DFT results

Compound  Symmetry  Case  Theory  Remark  Result
Sr2MgP2  Cmc21, orthorhombic  T/K = 300  r2SCAN+rVV10  -  phonon frequency at which cumulative κ_lat reaches 50% of the total 49 cm^-1; phonon frequency at which cumulative κ_lat reaches 90% of the total 127 cm^-1
K3Cu2O4  Cmcm  -  r2SCAN and HSE06  -  high-frequency dielectric constant ε∞ 3.33; refr. index 1.82; birefringence 0.460; electronic zero-frequency reflectivity R(0) 0.085; electronic polarizability 15.4 Å³ per formula unit; highest polar longitudinal optical phonon frequency 656 cm^-1
CuGaSnSe4  I-4  -  r2SCAN+rVV10  -  max. phonon frequency 259 cm^-1; maximum longitudinal phonon frequency at the Gamma point 259 cm^-1; average phonon wavenumber 148 cm^-1; ΘD from the first moment of the phonon DOS 284 K; largest frequency gap in the phonon band structure 22 cm^-1; zero-point energy (ZPE) 27.5 meV/atom
Mg2PdF8  C2/m, monoclinic  -  DFT (r2SCAN)  without LO-TO splitting  highest Γ-point phonon frequency 621 cm^-1